## near-interfacial H_i defect in an a-HfO2/a-InGa3Zn2O8 stack, within amorphous HfO2, 3.8 Å off interface 2, attached to 1 O in charge state q = +1, to 3 Hf in charge state q = -1
HISS results
remark: one site in one model; one charge is only metastable; includes a wider rearrangement of the stack; the same calculation in HSE06 missed its lab check
transition level above valence band of amorphous InGa3Zn2O8 (+1/-1): 4.31 eV

## Ru(HO2)(OH)(H2O)4⁺ (aq), octahedral, doublet, ligand bound by 1 O, protonated at O; ligand, in any protonation state: peroxide
B3LYP-D4/C-PCM with no outer waters results
highest harmonic wavenumber: 3809 cm-1

## asymmetric 45° grain boundary (11 -2 -9 -8)/(-3 10 -7 -12) in hcp Ru
r2SCAN results
remark: not checked against measurements
grain boundary energy: 2.2 J/m²

## ion-pair production in the gas phase (e + Si(SiH3)3 → SiH3⁺ + Si(SiH3)2⁻ + e)
B2GP-PLYP-D3(BJ)//ωB97X-D3(BJ) results
remark: not checked against measurements
thermochemical threshold energy at 0 K: 8.73 eV

## RuAl(110) (clean surface), C atom (in CF; bonded to F, and to 2 Ru of the surface) of reacted CF2 (split into CF (on Ru) and F (on Al)), adsorbed at a surface density of 1.00 × 10¹⁴ per cm²
r2SCAN ΔSCF on r2SCAN+rVV10 geometries results
remark: not checked against measurements; other products may be lower
core-level C 1s binding-energy shift (relative to C bonded to 2 F in gaseous CF2, after adding the adsorbate-free surface's work function): -7.99 eV
initial-state part of the C 1s shift (relative to C bonded to 2 F in gaseous CF2, after adding the adsorbate-free surface's work function): -1.89 eV
final-state (screening) part of the C 1s shift (relative to C bonded to 2 F in gaseous CF2, after adding the adsorbate-free surface's work function): -6.10 eV

## fluorinated m-HfO2(-111), F areal density 18.3 × 10¹⁴ cm⁻², reaction Hf* + 4 F* + 4 Hacac(g) → Hf vacancy + Hf(acac)4(g) + 4 HF(g) at a top Hf atom (originally bonded to already come out onto the surface, 6.3 Å from its site, and has 6 F), reconstructed surface, 1.31 nm² cell
r2SCAN+rVV10 results
remark: this method missed its lab check on which materials etch; the surface has many rebuilt forms, and lower ones may exist; the surface is metastable, as it has a lower form
overall reaction energy per atom removed: 2.81 eV

## entrance-channel complex of the gas-phase MoO2Br2 + Si(OH)(OSiH3)3 → MoO2(OH)Br + SiBr(OSiH3)3 reaction, singlet; second reactant: a molecular model of a lone silanol; surface modeled: silica
ωB97M-V//ωB97X-D3(BJ) results
remark: not checked against measurements
enthalpy at 298 K relative to the separated reactants: -45.6 kJ/mol

## aqueous cleavage of the Si-O bond of Si(OSi(OH)3)2F-OSi(OH)3 (a cluster model of SiO2) by HF, with 3 extra explicit water molecules and 1 M etchant, via an associative route
ωB97M-V/SMD//B3LYP-D4 results
remark: this method missed its lab check
gas-phase electronic part of the Gibbs energy barrier at 25 °C: 58.3 kJ/mol
continuum solvation part of the Gibbs energy barrier at 25 °C: -72.1 kJ/mol
zero-point part of the Gibbs energy barrier at 25 °C: 9.3 kJ/mol
thermal enthalpy part of the Gibbs energy barrier at 25 °C: -3.6 kJ/mol
entropic (-TΔS) part of the Gibbs energy barrier at 25 °C: 61.1 kJ/mol

## SiMe3(NEt2) adsorbed on bare W(110), coverage 0.88 per nm², intact
r2SCAN+rVV10 results
remark: this method missed its lab check
adsorption energy (negative if bound): -1.18 eV

## CH3CH(CH2)CH3 ligand loss, Al(CH3CH(CH2)CH3)Br2* → AlBr2* + CH3CH(CH2)CH3*, on the Al/Sc-terminated (111) face of Al3Sc
harmonic transition-state theory on rev-vdW-DF2 results
remark: this method missed its lab check on barriers
log10 of the forward rate constant in s⁻¹ (200 °C): 1.0
log10 of the forward rate constant in s⁻¹ (300 °C): 2.9
log10 of the forward rate constant in s⁻¹ (400 °C): 4.3
log10 of the backward rate constant in s⁻¹ (300 °C, per site at unit coverages): 6.4
log10 of the reaction probability per collision from the gas (300 °C): 0.0

## amorphous Si3N4 functionalized with NH2 (4.3/nm²) and NH (4.3/nm²), etch step (*N)3Si(NH2) + HF(g) → (*N)3SiF + NH3(g) (HF replacing NH2), initial coordination shell of the reacting Si: 4 N at 1.73, 1.73, 1.79 and 1.79 Å, scissile bond 1.73 Å, supercell area 1.16 nm²
r2SCAN+rVV10 results
remark: its edge-sharing tetrahedra may be unusually reactive; one patch of a glass that a learned potential made; one site of one small amorphous model; the surface is metastable, as it has a lower form
zero-point correction to the reaction energy (from the separated reactants to the separated products): 0.04 eV

## an isolated pair of neutral Te and Ta atoms, lowest electronic state found
scalar-relativistic r2SCAN results
energy of the next electron configuration found above the lowest (0.4 Å apart): 0.82 eV
energy of the next electron configuration found above the lowest (0.5 Å apart): 0.53 eV
energy of the next electron configuration found above the lowest (1.2 Å apart): 0.25 eV
energy of the next electron configuration found above the lowest (1.3 Å apart): 0.96 eV
energy of the next electron configuration found above the lowest (1.4 Å apart): 0.05 eV
energy of the next electron configuration found above the lowest (1.6 Å apart): 0.28 eV

## rutile-type TiO2 with 2 Al and 2 Sb substituted on the Ti sublattice per 8-formula-unit cell, lowest arrangement found, stress-free, space group Cmmm, the ideal rutile cell's axes a ≤ b, single domain at 0 K and fixed strain
PBEsol results
remark: the same calculation in r2SCAN+rVV10 missed its lab check; undoped rutile TiO2 comes out much too soft
mean static permittivity: 48.1
static permittivity along a: 24.8
static permittivity along b: 24.8
static permittivity along c: 94.7

## WC-type molybdenum phosphide
r2SCAN results
remark: not checked against measurements
electron-phonon coupling constant λ: 0.280
transport electron-phonon coupling constant λ_tr (along a): 0.325
transport electron-phonon coupling constant λ_tr (along c): 0.354
logarithmic average phonon energy ω_log: 28.8 meV

## amorphous SiO2 with a monoclinic HfO2(001) overlayer, model's 23 O atoms bonded to two Hf and one Si in the amorphous SiO2 in a stack
PBEsol on HSE06 geometries results
remark: atoms' shifts narrowly missed their lab check; one small model of the interface; includes this model's interface dipole
mean initial-state O 1s binding-energy shift (relative to the mean line inside the monoclinic HfO2): 0.16 eV
lowest initial-state O 1s binding-energy shift (relative to the mean line inside the monoclinic HfO2): -0.34 eV
highest initial-state O 1s binding-energy shift (relative to the mean line inside the monoclinic HfO2): 0.72 eV

## single Sc adatom on the Sc-terminated (100) surface of C15-Al2Sc, unreconstructed surface, lowest-energy termination
RPBE results
remark: not checked against measurements; its lowest form is Sc on Al's site plus Al adatom; uses lower magnetic states in which it wasn't relaxed; this ideal face wouldn't be stable in equilibrium
effective formation energy (against the bulk, stoichiometric crystal at 300 °C): 0.48 eV

## α-cristobalite SiO2(101) with a single-silanol density of 4.9 nm⁻², band of the Hf-O stretch of OH bonded to Hf (mixed with the motion of the slab's own bonds; the highest in wavenumber of 3 such; one mode per cell) at the reacting site before the step Hf-O-H* + SiCl4 → Hf-O-SiCl3* + HCl (earlier: HfCl4 binds at O-H and loses Cl as HCl, then H2O replaces the grafted group's Cl with OH, releasing HCl (three times)), 1.6 nm² per periodic cell
r2SCAN+rVV10 results
remark: less sure, as it couples to atoms that were held
share of the named motion in the band: 66 %

## amorphous HfO2 with 6.7 OH per nm², diethyl sulfide adsorbed, 1.19 nm² cell, gas at 10 Pa
transition-state theory on ωB97M-V//r2SCAN+rVV10 results
remark: not checked against measurements; one patch of a glass that a learned potential made
log10 of the equilibrium fractional coverage by the intact molecule, ignoring reactions (250 °C): -1.3

## the gas-phase ion-pair formation e⁻ + Ir(C2H4) → Ir⁻ + C2H4⁺ + e⁻
CCSD(T)//ωB97X-D3(BJ) results
remark: not checked against measurements
thermochemical threshold energy at 0 K: 10.85 eV

## Ti(OiPr)4 adsorbed on a free monolayer of MoS2, with one top S in 16 missing, molecular adsorption, coverage 0.72 nm⁻²
HSE06-D3//r2SCAN+rVV10 results
remark: not checked against measurements
adsorption energy (negative if bound): -1.50 eV

## interstitial O in amorphous InGaZnO4 of low density (4.75 g/cm³), at a site where it rests at charge 0 as a peroxide ion, with O bonded to Zn at 2.01 Å, In at 2.25 Å, and O bonded to Ga at 1.90 Å, In at 2.27 Å, Fermi level at the conduction band minimum, against ½O2
HSE06 (relaxed in HSE06) results
remark: a learned potential made the glass; not checked against measurements, and a related check on crystals missed; one site in one model
formation energy (charge 0): 0.66 eV
formation energy (charge -2): -1.38 eV

## amorphous phase of In-Ga-Zn-O with 1:2:1 cation stoichiometry, O atom (bonded to 2 In and 2 Zn at 1.94 to 2.15 Å), quenched sample no. 1, free of defects
HSE06 on r2SCAN geometries results
remark: such values missed their lab check; a learned potential made the glass; the sign means little, as η is near 1
quadrupole coupling C_Q of ¹⁷O: 1.42 MHz

## SiO2/Si(001) stack compressed biaxially by 1.5%, Si dangling bond (backed by two Si and one O) (charge +1; 1.0 Å into the Si from the interface; nearest its centre are Si at 0.0 Å, O at 1.6 Å and Si at 2.3 Å) in a stack
PBEsol on HSE06 geometries results
remark: atoms' shifts narrowly missed their lab check; one small model of the interface
initial-state Si 2p binding-energy shift caused by the defect (one atom 0.0 Å from the defect's centre): 1.74 eV
initial-state O 1s binding-energy shift caused by the defect (one atom 1.6 Å from the defect's centre): 1.19 eV
initial-state Si 2p binding-energy shift caused by the defect (one atom 2.3 Å from the defect's centre, the lower in value of 2 sorts there): 0.60 eV
initial-state Si 2p binding-energy shift caused by the defect (one atom 2.3 Å from the defect's centre, the higher in value of 2 sorts there): 0.77 eV
initial-state O 1s binding-energy shift caused by the defect (one atom 3.1 Å from the defect's centre): 0.59 eV
initial-state Si 2p binding-energy shift caused by the defect (one atom 3.2 Å from the defect's centre): 0.61 eV

## hexagonal lanthanum(III) oxide, Zr-for-La substitution (Zr_La), net magnetization 0 μB (q = +1), 1 μB (q = 0), metastable geometry for q = +1
HISS results
mass-weighted displacement ΔQ between the charge states (+1/0): 2.83 amu^½ Å
largest displacement of an atom between the charge states (+1/0): 0.15 Å

## tetragonal Be2Nb3 [P4/mbm], r²SCAN geometry
HSE06 results
product ρλ of resistivity and mean free path (constant mean free path, along a): 11.4 ×10⁻¹⁶ Ω m²
product ρλ of resistivity and mean free path (constant mean free path, along c): 7.79 ×10⁻¹⁶ Ω m²
product ρλ of resistivity and mean free path (constant mean free path, from the conductivity's mean over directions): 9.87 ×10⁻¹⁶ Ω m²

## the gas-phase dissociation SiEt2 → SiEt + C2H5
PBE0-D3(BJ)//ωB97X-D3(BJ) results
remark: not checked against measurements
bond dissociation energy at 0 K: 2.85 eV

## the gas-phase reaction TaCl5 + SiH4 → TaHCl4 + SiH3Cl
PBE0-D3(BJ) results
magnitude of the transition state's imaginary frequency: 262 cm-1
Si-H distance in the transition state (breaking bond): 1.702 Å
Ta-Cl distance in the transition state (breaking bond): 2.533 Å
Ta-H distance in the transition state (forming bond): 1.848 Å
Cl-Si distance in the transition state (forming bond): 2.360 Å

## interstitial O in amorphous In-Ga-O with an In/Ga atomic ratio of 3/1, at a site where it rests at charge 0 as a peroxide ion, with O bonded to In at 2.16 Å, In at 2.25 Å, In at 2.45 Å, and O bonded to Ga at 2.01 Å, In at 2.10 Å, Fermi level at the conduction band minimum, against ½O2
HSE06 (relaxed in HSE06) results
remark: a learned potential made the glass; not checked against measurements, and a related check on crystals missed; one site in one model; a lower form of another sort isn't counted
formation energy (charge -1): 0.91 eV

## gas-phase dissociation NiH(dmap) → Ni(dmap) + H, dmap: 1-dimethylamino-2-propoxo
PBE0-D3(BJ)//ωB97X-D3(BJ) results
remark: not checked against measurements
bond dissociation energy at 0 K: 2.81 eV

## clean strained Si(001)-(2×1), ε_∥ = −1.5%, reaction SiHCl3(g) → SiHCl2* + Cl* (dissociative adsorption; the two halves go to the two atoms of one dimer) at whichever two nearby dimer atoms give the lowest path (bare Si and bare Si), in-plane supercell area 2.29 nm²
HSE06-D3(BJ)//r2SCAN+rVV10 results
remark: r2SCAN+rVV10 missed its lab check on barriers
activation barrier (from the adsorbed state): 0.12 eV
transition-state energy (relative to the separated reactants): -0.44 eV
reverse barrier: 2.21 eV
overall barrier (largest rise from any state to a later one): 0.12 eV

## GeCl3 + rearranged NSi2H6⁺ + 2e⁻ channel in the electron ionization of gas-phase GeCl3(NSi2H6)
r2SCAN-D4//ωB97X-D3(BJ) results
remark: not checked against measurements
thermochemical threshold energy at 0 K: 9.51 eV

## the reaction Ti(N(CH3)2)2(C2H5)Cl* + H* → Ti(N(CH3)2)2Cl* + C2H6* on Al-terminated γ-TiAl(110)
RPBE//rev-vdW-DF2 results
remark: this method puts whole depositions too far uphill
reaction energy (each species adsorbed separately): -0.99 eV